Computed values

MgPd2Sn (space group Fm-3m) | r²SCAN | ρ$_{calc}$ 8.85 g/cm³ | energy above the convex hull of competing phases -19 meV per atom | E$_{coh}$ per atom 3.96 eV per atom | electronic DOS g(E$_F$) 0.33 per eV per atom
Rb$_2$TaNbO$_6$ (space group I4mm, No. 107) | r²SCAN | ρ$_{calc}$ 6.60 g/cm³ | energy above the convex hull of competing phases 28 meV per atom | E$_{coh}$ per atom 6.06 eV per atom
Y$_2$Hf$_2$N$_3$ (space group C2/m, No. 12) | r²SCAN | ρ$_{calc}$ 9.03 g/cm³ | energy above the convex hull of competing phases 45 meV per atom | E$_{coh}$ per atom 6.72 eV per atom | electronic DOS g(E$_F$) 0.29 per eV per atom
PmPd$_2$Pb (space group Fm$\bar{3}$m, No. 225) | r²SCAN | ρ$_{calc}$ 11.23 g/cm³ | electronic DOS g(E$_F$) 0.592 per eV per atom